* SnFe5 (P-3m1), -4.5% biaxial strain in the (0001) plane: v2-sregTM total magnetic moment per atom 1.8 Bohr magnetons per atom
* Co4Ti3 (I4/mmm): GGA-PBEsol K0 170 GPa
* Sn5In2Ti4Ge (Cm): PET-OMat-S (machine-learned potential) (remark: without LO-TO splitting) highest Γ-point phonon frequency 215 cm⁻¹
* Li3AsO4 (P-43n), +3% biaxial strain in the (001) plane: HSE06 hybrid DFT mean atomic volume 11 Å³ per atom